Relaxed structures from a DFT study of Si on P's site at the P core of the Lomer edge dislocation in GaP (F-43m)

They can include metastable forms and reference structures, such as a clean host or a free molecule. Learned potentials proposed many of the starting structures, and made any amorphous part.

The defect in the dipole's cell (Ga280P279Si, net moment 0.9 μB), relaxed in r2SCAN:
560
Lattice="19.1433 -19.3605 -1.9294 19.1434 19.3605 1.9258 0 0 15.4207" pbc="T T T"
Ga 19.169 -17.297 -0.003
P 17.368 -15.863 -0.003
P 21.186 -15.917 -0.004
Ga 19.658 -11.771 -0.004
Ga 23.496 -11.808 -0.004
Ga 15.911 -11.668 -0.002
Ga 12.147 -11.51 0.002
P 25.494 -10.462 -0.003
P 21.595 -10.392 -0.004
P 10.208 -10.253 0
P 14.077 -10.258 -0.002
P 17.822 -10.332 -0.004
Ga 8.287 -6.416 0.001
Ga 12.123 -6.414 -0.002
Ga 15.879 -6.305 -0.004
Ga 19.602 -6.222 -0.004
Ga 23.452 -6.22 -0.009
Ga 27.381 -6.131 -0.005
Ga 31.319 -6.128 -0.004
P 10.206 -5.165 -0.001
P 6.456 -5.021 0.001
P 13.956 -5.019 -0.003
P 17.665 -4.839 -0.003
P 21.475 -4.829 -0.003
P 25.351 -4.789 -0.012
P 33.342 -4.771 -0.002
P 29.352 -4.663 -0.004
Ga 8.988 -1.196 -0.001
Ga 11.417 -1.196 -0.002
Ga 5.314 -0.79 0
Ga 15.099 -0.79 -0.002
Ga 1.46 -0.712 0
Ga 18.958 -0.712 -0.001
Ga 22.848 -0.668 0.002
Ga 35.86 -0.666 -0.001
Ga 26.804 -0.575 0.008
Ga 31.902 -0.57 0.002
P 18.8 -18.643 1.925
Ga 21.397 -14.551 1.924
Ga 17.583 -14.504 1.925
P 23.409 -13.205 1.924
P 19.544 -13.137 1.924
P 15.837 -12.99 1.925
Ga 10.207 -8.965 1.927
Ga 14.073 -8.967 1.925
Ga 17.829 -8.993 1.924
Ga 21.603 -9.002 1.924
Ga 25.488 -9.028 1.924
P 8.272 -7.704 1.928
P 12.144 -7.703 1.925
P 15.949 -7.619 1.924
P 19.695 -7.59 1.924
P 23.532 -7.619 1.924
P 27.418 -7.569 1.925
Ga 10.2 -3.89 1.927
Ga 6.564 -3.714 1.929
Ga 13.845 -3.71 1.923
Ga 17.476 -3.482 1.925
Ga 21.297 -3.452 1.925
Ga 25.225 -3.392 1.914
Ga 33.466 -3.367 1.925
Ga 29.336 -3.225 1.923
P 8.45 -2.434 1.926
P 11.956 -2.436 1.926
P 4.909 -2.127 1.928
P 15.504 -2.127 1.926
P 19.291 -2.063 1.926
P 23.151 -2.035 1.927
P 27.14 -1.968 1.913
P 35.554 -2.031 1.926
P 31.547 -1.922 1.932
Ga 7.86 1.83 1.926
Ga 12.551 1.827 1.927
Ga 3.885 2.015 1.926
Ga 16.531 2.013 1.927
Ga 20.396 2.062 1.928
Ga 24.191 2.122 1.941
Ga 34.526 2.126 1.926
Ga 31 2.578 1.944
P 10.208 2.98 1.927
P 5.992 3.327 1.926
P 14.422 3.324 1.928
P 18.374 3.441 1.928
P 22.197 3.496 1.928
P 25.763 3.785 1.909
P 32.945 3.78 1.92
P 29.338 4.116 1.915
Ga 8.271 7.413 1.926
Ga 12.145 7.413 1.927
Ga 16.061 7.552 1.928
Ga 19.899 7.589 1.928
Ga 23.647 7.689 1.929
Ga 27.412 7.848 1.929
P 10.208 8.878 1.927
P 14.064 8.9 1.927
P 17.961 8.97 1.928
P 21.737 9.027 1.928
P 25.482 9.101 1.927
Ga 19.955 13.138 1.927
Ga 23.677 13.052 1.928
Ga 16.1 13.152 1.927
P 18.083 14.533 1.926
P 21.893 14.52 1.927
Ga 27.688 2.547 1.957
Ga 19.169 -17.297 3.853
P 17.368 -15.862 3.853
P 21.186 -15.917 3.852
Ga 19.658 -11.771 3.852
Ga 23.496 -11.808 3.852
Ga 15.911 -11.668 3.852
Ga 12.147 -11.51 3.851
P 25.494 -10.461 3.852
P 21.595 -10.391 3.852
P 10.208 -10.253 3.854
P 14.078 -10.258 3.852
P 17.822 -10.332 3.852
Ga 8.287 -6.416 3.855
Ga 12.123 -6.414 3.852
Ga 15.879 -6.304 3.851
Ga 19.602 -6.222 3.852
Ga 23.456 -6.214 3.852
Ga 27.38 -6.129 3.853
Ga 31.317 -6.125 3.853
P 10.206 -5.165 3.854
P 6.456 -5.021 3.856
P 13.956 -5.019 3.852
P 17.665 -4.838 3.852
P 21.475 -4.828 3.853
P 25.355 -4.78 3.853
P 33.341 -4.769 3.853
P 29.349 -4.661 3.853
Ga 8.989 -1.196 3.855
Ga 11.416 -1.197 3.853
Ga 5.318 -0.79 3.855
Ga 15.096 -0.79 3.853
Ga 1.471 -0.713 3.855
Ga 18.951 -0.711 3.853
Ga 22.842 -0.658 3.853
Ga 35.889 -0.666 3.852
Ga 26.84 -0.609 3.853
Ga 31.946 -0.547 3.853
P 7.424 0.51 3.854
P 12.989 0.506 3.855
P 3.52 0.669 3.854
P 16.897 0.667 3.854
P 20.769 0.715 3.854
P 24.664 0.775 3.853
P 34.08 0.786 3.852
Si 28.231 1.259 3.856
P 30.517 1.289 3.854
Ga 10.208 4.45 3.854
Ga 6.154 4.713 3.854
Ga 14.26 4.71 3.855
Ga 18.162 4.808 3.855
Ga 21.978 4.854 3.855
Ga 25.663 5.079 3.853
Ga 33.042 5.093 3.852
Ga 29.349 5.343 3.853
P 8.249 5.966 3.854
P 12.166 5.966 3.855
P 16.149 6.154 3.856
P 20.015 6.223 3.855
P 23.726 6.367 3.854
P 27.421 6.567 3.854
P 31.277 6.568 3.852
Ga 10.207 10.325 3.854
Ga 14.069 10.334 3.855
Ga 17.953 10.36 3.855
Ga 21.728 10.365 3.855
Ga 25.485 10.391 3.854
P 16.023 11.747 3.855
P 23.609 11.738 3.855
P 12.139 11.794 3.855
P 19.862 11.77 3.855
Ga 18.263 15.909 3.853
Ga 22.082 15.877 3.854
P 20.268 17.297 3.854
P 18.783 -18.644 5.78
Ga 21.397 -14.551 5.78
Ga 17.583 -14.505 5.78
P 23.409 -13.205 5.779
P 19.544 -13.137 5.78
P 15.839 -12.987 5.782
Ga 10.208 -8.964 5.78
Ga 14.073 -8.966 5.779
Ga 17.829 -8.993 5.779
Ga 21.603 -9.002 5.78
Ga 25.488 -9.028 5.78
P 8.272 -7.703 5.783
P 12.144 -7.702 5.78
P 15.949 -7.619 5.779
P 19.695 -7.59 5.78
P 23.532 -7.619 5.781
P 27.418 -7.569 5.78
Ga 10.2 -3.889 5.782
Ga 6.563 -3.714 5.784
Ga 13.845 -3.71 5.779
Ga 17.476 -3.482 5.78
Ga 21.297 -3.451 5.78
Ga 25.225 -3.392 5.792
Ga 33.466 -3.366 5.78
Ga 29.336 -3.225 5.783
P 8.45 -2.434 5.782
P 11.957 -2.436 5.782
P 4.909 -2.127 5.782
P 15.504 -2.127 5.781
P 19.291 -2.063 5.78
P 23.151 -2.035 5.779
P 27.14 -1.968 5.792
P 35.554 -2.031 5.778
P 31.547 -1.922 5.774
Ga 7.86 1.83 5.782
Ga 12.551 1.827 5.782
Ga 3.885 2.015 5.782
Ga 16.531 2.013 5.782
Ga 20.396 2.063 5.78
Ga 24.191 2.122 5.766
Ga 34.526 2.126 5.777
Ga 27.688 2.547 5.755
Ga 31.001 2.579 5.763
P 10.208 2.98 5.782
P 5.992 3.327 5.781
P 14.422 3.324 5.783
P 18.375 3.441 5.783
P 22.197 3.496 5.781
P 25.762 3.786 5.797
P 32.945 3.78 5.784
P 29.338 4.117 5.792
Ga 8.27 7.414 5.782
Ga 12.145 7.414 5.782
Ga 16.061 7.552 5.783
Ga 19.899 7.589 5.783
Ga 23.647 7.689 5.78
Ga 27.412 7.848 5.778
P 10.208 8.878 5.782
P 14.064 8.901 5.782
P 17.961 8.97 5.783
P 21.736 9.027 5.782
P 25.482 9.101 5.782
Ga 19.955 13.139 5.782
Ga 23.677 13.052 5.782
Ga 16.099 13.154 5.782
P 18.082 14.534 5.782
P 21.892 14.521 5.782
Ga 19.163 -17.299 7.707
P 17.362 -15.865 7.707
P 21.181 -15.919 7.707
Ga 19.658 -11.771 7.707
Ga 23.496 -11.808 7.707
Ga 15.912 -11.666 7.709
Ga 12.15 -11.501 7.71
P 25.494 -10.462 7.708
P 21.595 -10.392 7.707
P 14.081 -10.253 7.709
P 17.823 -10.331 7.708
P 10.209 -10.248 7.711
Ga 8.287 -6.415 7.71
Ga 12.124 -6.414 7.707
Ga 15.879 -6.304 7.706
Ga 19.602 -6.222 7.707
Ga 23.452 -6.22 7.713
Ga 27.381 -6.131 7.71
Ga 31.319 -6.128 7.709
P 10.206 -5.165 7.709
P 6.456 -5.021 7.711
P 13.956 -5.019 7.707
P 17.665 -4.838 7.707
P 21.475 -4.829 7.708
P 25.351 -4.789 7.717
P 33.342 -4.771 7.707
P 29.352 -4.663 7.709
Ga 8.988 -1.195 7.71
Ga 11.417 -1.196 7.708
Ga 5.314 -0.79 7.71
Ga 15.099 -0.79 7.708
Ga 1.46 -0.712 7.71
Ga 18.958 -0.712 7.707
Ga 22.848 -0.668 7.704
Ga 35.861 -0.666 7.705
Ga 26.804 -0.574 7.698
Ga 31.902 -0.57 7.704
P 7.421 0.51 7.709
P 12.992 0.506 7.71
P 3.514 0.668 7.709
P 16.902 0.667 7.709
P 20.779 0.715 7.707
P 24.668 0.788 7.702
P 34.04 0.79 7.704
P 28.226 1.31 7.725
P 30.466 1.305 7.704
Ga 10.208 4.45 7.71
Ga 6.154 4.712 7.709
Ga 14.26 4.71 7.71
Ga 18.162 4.808 7.71
Ga 21.978 4.853 7.707
Ga 25.654 5.1 7.709
Ga 33.045 5.099 7.706
Ga 29.357 5.369 7.701
P 8.249 5.965 7.709
P 12.166 5.965 7.71
P 16.149 6.154 7.711
P 20.015 6.222 7.711
P 23.718 6.377 7.715
P 27.42 6.577 7.711
P 31.287 6.582 7.711
Ga 10.207 10.325 7.71
Ga 14.069 10.334 7.71
Ga 17.952 10.361 7.711
Ga 21.728 10.365 7.71
Ga 25.484 10.392 7.708
P 16.023 11.747 7.71
P 23.608 11.739 7.71
P 12.139 11.794 7.71
P 19.862 11.77 7.71
Ga 18.263 15.909 7.71
Ga 22.082 15.877 7.709
P 20.267 17.298 7.708
P 18.781 -18.645 9.636
Ga 21.395 -14.553 9.635
Ga 17.58 -14.507 9.635
P 23.407 -13.206 9.634
P 19.541 -13.139 9.634
P 15.836 -12.99 9.635
Ga 10.208 -8.96 9.637
Ga 14.075 -8.962 9.635
Ga 17.829 -8.992 9.635
Ga 21.602 -9.004 9.636
Ga 25.488 -9.03 9.636
P 8.272 -7.701 9.639
P 12.145 -7.7 9.636
P 15.951 -7.617 9.635
P 19.696 -7.59 9.635
P 23.531 -7.623 9.639
P 27.419 -7.571 9.636
Ga 10.2 -3.889 9.637
Ga 6.563 -3.713 9.64
Ga 13.845 -3.71 9.634
Ga 17.477 -3.482 9.635
Ga 21.298 -3.452 9.635
Ga 25.232 -3.376 9.635
Ga 33.468 -3.371 9.635
Ga 29.345 -3.226 9.635
P 8.45 -2.434 9.636
P 11.957 -2.436 9.637
P 4.908 -2.127 9.638
P 15.505 -2.127 9.636
P 19.294 -2.063 9.636
P 23.153 -2.032 9.635
P 35.549 -2.03 9.634
P 27.155 -1.93 9.634
P 31.542 -1.926 9.635
Ga 7.858 1.829 9.636
Ga 12.553 1.827 9.637
Ga 3.881 2.014 9.637
Ga 16.534 2.012 9.637
Ga 20.398 2.059 9.635
Ga 24.187 2.117 9.63
Ga 34.52 2.121 9.632
Ga 27.705 2.574 9.642
Ga 30.998 2.578 9.629
P 10.207 2.979 9.637
P 5.99 3.326 9.636
P 14.424 3.323 9.638
P 18.378 3.44 9.637
P 22.2 3.495 9.636
P 25.762 3.777 9.637
P 32.942 3.777 9.634
P 29.351 4.13 9.636
Ga 8.27 7.413 9.637
Ga 12.145 7.413 9.638
Ga 16.061 7.552 9.638
Ga 19.899 7.589 9.638
Ga 23.644 7.696 9.639
Ga 27.412 7.856 9.635
P 10.208 8.878 9.637
P 14.064 8.9 9.638
P 17.961 8.97 9.638
P 21.733 9.031 9.639
P 25.48 9.105 9.638
Ga 19.955 13.139 9.637
Ga 23.677 13.053 9.638
Ga 16.1 13.152 9.638
P 18.082 14.534 9.637
P 21.892 14.521 9.637
Ga 19.163 -17.299 11.563
P 17.361 -15.865 11.563
P 21.181 -15.919 11.562
Ga 19.656 -11.773 11.562
Ga 23.496 -11.809 11.562
Ga 15.911 -11.667 11.562
Ga 12.15 -11.501 11.564
P 25.494 -10.464 11.562
P 21.594 -10.395 11.562
P 14.081 -10.253 11.562
P 17.822 -10.332 11.561
P 10.208 -10.248 11.564
Ga 8.287 -6.415 11.567
Ga 12.124 -6.413 11.564
Ga 15.88 -6.303 11.563
Ga 19.603 -6.222 11.563
Ga 23.457 -6.213 11.563
Ga 27.382 -6.13 11.563
Ga 31.319 -6.129 11.563
P 10.206 -5.165 11.565
P 6.456 -5.021 11.567
P 13.957 -5.018 11.563
P 17.666 -4.838 11.563
P 21.476 -4.828 11.563
P 25.359 -4.776 11.563
P 33.341 -4.771 11.563
P 29.35 -4.661 11.563
Ga 8.988 -1.195 11.565
Ga 11.417 -1.196 11.563
Ga 5.313 -0.79 11.566
Ga 15.1 -0.79 11.563
Ga 1.459 -0.713 11.565
Ga 18.959 -0.713 11.564
Ga 22.846 -0.67 11.564
Ga 35.86 -0.668 11.562
Ga 26.794 -0.578 11.563
Ga 31.908 -0.573 11.563
P 7.421 0.509 11.564
P 12.992 0.505 11.565
P 3.512 0.668 11.565
P 16.903 0.666 11.565
P 20.78 0.715 11.564
P 24.666 0.788 11.564
P 34.039 0.789 11.562
P 28.233 1.298 11.564
P 30.472 1.303 11.563
Ga 10.208 4.449 11.565
Ga 6.153 4.712 11.564
Ga 14.261 4.71 11.566
Ga 18.163 4.806 11.565
Ga 21.98 4.851 11.565
Ga 25.66 5.093 11.564
Ga 33.041 5.095 11.562
Ga 29.353 5.369 11.564
P 8.249 5.964 11.564
P 12.167 5.965 11.565
P 16.15 6.153 11.566
P 20.017 6.221 11.566
P 23.723 6.371 11.565
P 27.419 6.577 11.564
P 31.285 6.58 11.563
Ga 10.208 10.323 11.565
Ga 14.07 10.333 11.566
Ga 17.952 10.36 11.566
Ga 21.725 10.369 11.566
Ga 25.484 10.395 11.565
P 16.023 11.746 11.565
P 23.607 11.74 11.566
P 12.14 11.792 11.565
P 19.86 11.772 11.565
Ga 18.261 15.91 11.564
Ga 22.08 15.878 11.565
P 20.265 17.298 11.563
P 18.783 -18.644 13.491
Ga 21.397 -14.552 13.49
Ga 17.583 -14.505 13.491
P 23.408 -13.205 13.489
P 19.543 -13.138 13.49
P 15.839 -12.988 13.489
Ga 10.208 -8.964 13.494
Ga 14.073 -8.966 13.492
Ga 17.828 -8.994 13.489
Ga 21.601 -9.004 13.488
Ga 25.488 -9.03 13.489
P 8.272 -7.703 13.494
P 12.144 -7.702 13.491
P 15.949 -7.619 13.49
P 19.695 -7.591 13.489
P 23.531 -7.623 13.486
P 27.419 -7.571 13.489
Ga 10.2 -3.889 13.493
Ga 6.563 -3.713 13.495
Ga 13.845 -3.71 13.49
Ga 17.477 -3.482 13.491
Ga 21.298 -3.452 13.491
Ga 25.232 -3.376 13.491
Ga 33.468 -3.371 13.491
Ga 29.346 -3.227 13.491
P 8.449 -2.434 13.492
P 11.956 -2.436 13.492
P 4.908 -2.127 13.493
P 15.505 -2.127 13.492
P 19.294 -2.063 13.492
P 23.153 -2.032 13.492
P 35.549 -2.03 13.491
P 27.156 -1.93 13.492
P 31.542 -1.926 13.492
Ga 7.859 1.829 13.492
Ga 12.553 1.827 13.492
Ga 3.881 2.014 13.492
Ga 16.534 2.012 13.492
Ga 20.398 2.059 13.494
Ga 24.187 2.117 13.498
Ga 34.52 2.121 13.492
Ga 27.705 2.573 13.489
Ga 30.997 2.578 13.498
P 10.207 2.979 13.492
P 5.99 3.326 13.491
P 14.424 3.323 13.494
P 18.378 3.44 13.493
P 22.2 3.495 13.494
P 25.762 3.777 13.49
P 32.942 3.777 13.49
P 29.351 4.129 13.492
Ga 8.271 7.412 13.492
Ga 12.146 7.412 13.492
Ga 16.061 7.551 13.493
Ga 19.899 7.588 13.493
Ga 23.644 7.696 13.49
Ga 27.413 7.855 13.493
P 10.208 8.876 13.492
P 14.065 8.899 13.493
P 17.961 8.969 13.493
P 21.733 9.03 13.491
P 25.48 9.104 13.492
Ga 19.954 13.14 13.493
Ga 23.676 13.054 13.494
Ga 16.1 13.152 13.493
P 18.081 14.535 13.492
P 21.892 14.521 13.493
P 7.421 0.51 15.419
P 12.992 0.506 15.421
P 3.514 0.668 15.42
P 16.902 0.667 15.421
P 20.779 0.715 15.421
P 24.668 0.788 15.426
P 34.04 0.79 15.42
P 28.226 1.309 15.406
P 30.466 1.304 15.423
Ga 10.208 4.449 15.419
Ga 6.154 4.712 15.419
Ga 14.26 4.71 15.421
Ga 18.162 4.807 15.421
Ga 21.978 4.853 15.423
Ga 25.654 5.1 15.418
Ga 33.045 5.098 15.418
Ga 29.356 5.368 15.427
P 8.249 5.965 15.419
P 12.166 5.965 15.42
P 16.149 6.154 15.421
P 20.015 6.222 15.421
P 23.718 6.377 15.415
P 27.42 6.576 15.417
P 31.287 6.581 15.414
Ga 10.208 10.323 15.419
Ga 14.07 10.333 15.42
Ga 17.953 10.36 15.421
Ga 21.728 10.365 15.421
Ga 25.485 10.392 15.421
P 16.023 11.746 15.42
P 23.608 11.738 15.421
P 12.14 11.792 15.42
P 19.862 11.77 15.42
Ga 18.261 15.91 15.42
Ga 22.08 15.878 15.42
P 20.265 17.298 15.419
